{"formula": "Mg2NBr", "sg": "R-3m", "xc": "DFT (r2SCAN)", "theoretical density [g/cm3]": 3.88, "ΔE vs. competing phases [meV/atom]": 79, "E_coh per atom [eV per atom]": 3.53}
{"formula": "Ni3BiSbSe2", "sg": "R-3m", "xc": "DFT (r2SCAN)", "theoretical density [g/cm3]": 8.45, "E_coh per atom [eV per atom]": 3.56, "electronic DOS g(EF) [per eV per atom]": 0.42}